Calculated properties

Calculations on the (0 0 1) facet of monoclinic Ag8AuPt2 (C2/m, no. 12) (18.3 Å slab) with PBEsol yield a DOS near E_F (about ±0.2 eV) of 0.325 states/eV per atom. Calculations on rhombohedral ordered Sn0.25Ge0.75 (R3m, no. 160) with PBEsol yield a DOS near E_F (about ±0.2 eV) of 0.066 states/eV per atom. Calculations on a thin film exposing the (100) face of Co2Hf2Ir (film thickness ~10 Å, plane indexed on the ordered lattice, Ru replacing the outermost Co atoms) with LDA yield a DOS near E_F (about ±0.2 eV) of 0.952 states/eV per atom. With HSE12s, we obtain for the (0 1 0) facet of monoclinic Mo6Nb3W (P21/m, no. 11) (6.7 Å slab) a DOS near E_F (about ±0.2 eV) of 0.811 states/eV per atom. Calculations on tetragonal ordered TiIn0.5Ga0.5 (P4/mmm, no. 123) with LDA yield a DOS near E_F (about ±0.2 eV) of 0.796 states/eV per atom and an average band velocity magnitude at E_F of 3.130 10⁵ m/s. Calculations on the (0 1 0) facet of orthorhombic AlCe2Ru2 (Cmce, no. 64) (9.9 Å slab) with PBEsol yield a DOS near E_F (about ±0.2 eV) of 2.742 states/eV per atom. With r2SCAN, we obtain for the (111) surface of Rh3Sn (Pm-3m) (4.5 Å film) a DOS near E_F (about ±0.2 eV) of 1.047 states/eV per atom. Calculations on the (11-20) surface of Ru2CoCu (P-6m2) (7.8 Å film) with HSEsol yield a DOS near E_F (about ±0.2 eV) of 0.475 states/eV per atom, a spin polarisation of the electronic states near the Fermi level of -23.07 % and a largest local magnetic moment (spin contribution) of 2.266 μB. With HSE06, we obtain for a thin film exposing the (110) face of AgAuSc (≈7-Å-thick layer) a DOS near E_F (about ±0.2 eV) of 0.550 states/eV per atom. Calculations on the (1 1 0) facet of cubic CoGaGe (F-43m, no. 216) (9.8 Å slab) with LDA yield a DOS near E_F (about ±0.2 eV) of 0.693 states/eV per atom. Calculations on the (1 1 1) facet of cubic Ga2NSc6 (Fm-3m, no. 225) (10.0 Å slab) with HSE06 yield a DOS near E_F (about ±0.2 eV) of 0.672 states/eV per atom. Calculations on the (0 0 1) facet of monoclinic Ag2Pd5 (C2/c, no. 15) (10.7 Å slab) with r²SCAN+rVV10 yield a DOS near E_F (about ±0.2 eV) of 1.444 states/eV per atom. With HSE06, we obtain for the (1 1 0) facet of tetragonal AlCNb (P4/nmm, no. 129) (11.1 Å slab) a DOS near E_F (about ±0.2 eV) of 0.365 states/eV per atom. Calculations on the (1 0 0) facet of tetragonal Ge2InPd7 (I4/mmm, no. 139) (4.0 Å slab) with PBEsol yield a DOS near E_F (about ±0.2 eV) of 0.548 states/eV per atom. With PBEsol, we obtain for the (1 0 0) facet of orthorhombic AlRu3Sc2 (Cmmm, no. 65) (10.8 Å slab) a DOS near E_F (about ±0.2 eV) of 0.980 states/eV per atom. With r²SCAN+rVV10, we obtain for the (0 1 0) facet of orthorhombic LuNi (Pnma, no. 62) (6.0 Å slab) a DOS near E_F (about ±0.2 eV) of 0.537 states/eV per atom. Calculations on the (11-20) facet of hexagonal BiIn (P-6m2, no. 187) (15.4 Å slab) with HSE06 yield a DOS near E_F (about ±0.2 eV) of 0.378 states/eV per atom. With r²SCAN+SOC, we obtain for the (0001) facet of rhombohedral Al4CoPt2 (R-3m, no. 166) (13.5 Å slab) (remark: doubtful: the average over energy may be far from the value at the Fermi level itself, and can even change the other way) a DOS near E_F (about ±0.2 eV) of 0.154 states/eV per atom. Calculations on the (10-10) facet of hexagonal NbNi2 (P63/mmc, no. 194) (4.1 Å slab) with PBEsol yield a DOS near E_F (about ±0.2 eV) of 1.516 states/eV per atom. With HSE06, we obtain for the (1 0 0) facet of orthorhombic Co2N (Pnnm, no. 58) (8.4 Å slab) a DOS near E_F (about ±0.2 eV) of 0.296 states/eV per atom. With LDA, we obtain for the (001) surface of AuCu3In (Imma) (19.1 Å film) a DOS near E_F (about ±0.2 eV) of 0.290 states/eV per atom. Calculations on rhombohedral N2ScZr (R-3m, no. 166) with HSE12s yield a DOS near E_F (about ±0.2 eV) of 0.210 states/eV per atom and an average band velocity magnitude at E_F of 9.146 10⁵ m/s. Calculations on the (10-10) facet of hexagonal Bi2La6Zn (P-62m, no. 189) (7.5 Å slab) with PBEsol yield a DOS near E_F (about ±0.2 eV) of 1.698 states/eV per atom. With HSE06, we obtain for the (1 0 0) facet of tetragonal AlAu2CaGa (I-4m2, no. 119) (4.1 Å slab) a DOS near E_F (about ±0.2 eV) of 0.723 states/eV per atom. With r²SCAN+SOC, we obtain for the (1 1 0) facet of tetragonal Pd4Ti (I4/m, no. 87) (8.7 Å slab) a DOS near E_F (about ±0.2 eV) of 0.707 states/eV per atom. Calculations on the (101) surface of Y4ScCu5 (P4/mmm) (13.3 Å film) with HSE12s yield a DOS near E_F (about ±0.2 eV) of 0.581 states/eV per atom. Calculations on the (0 0 1) facet of monoclinic CoIr8Rh2 (C2/m, no. 12) (5.8 Å slab) with HSE06 yield a DOS near E_F (about ±0.2 eV) of 0.631 states/eV per atom, a spin polarisation of the electronic states near the Fermi level of -6.52 % and a largest local magnetic moment (spin contribution) of 2.370 μB. Calculations on a free-standing 2D crystal of tetragonal Pd5Se2Sn (I4/mmm, no. 139) (2-layer-thick film) with rVV10 yield a DOS near E_F (about ±0.2 eV) of 0.504 states/eV per atom. Calculations on a thin film exposing the (10-10) face of As2NiTi6 (~12 Å thick, indexed on the ordered crystal's axes) with PBEsol yield a DOS near E_F (about ±0.2 eV) of 0.946 states/eV per atom, a spin polarisation of the electronic states near the Fermi level of 11.96 % and a largest local magnetic moment (spin contribution) of 0.594 μB. With PBEsol, we obtain for the (0 0 1) facet of orthorhombic Fe2Ni (Pnma, no. 62) (11.3 Å slab) a DOS near E_F (about ±0.2 eV) of 1.159 states/eV per atom, a spin polarisation of the electronic states near the Fermi level of -41.38 % and a largest local magnetic moment (spin contribution) of 2.870 μB. Calculations on tetragonal Ca2LaZn3 (P4/mmm, no. 123) with HSE12s yield a DOS near E_F (about ±0.2 eV) of 0.686 states/eV per atom. Calculations on the (1 0 0) facet of tetragonal In2La4O (I4/mmm, no. 139) (12.2 Å slab) with r2SCAN yield a DOS near E_F (about ±0.2 eV) of 0.846 states/eV per atom.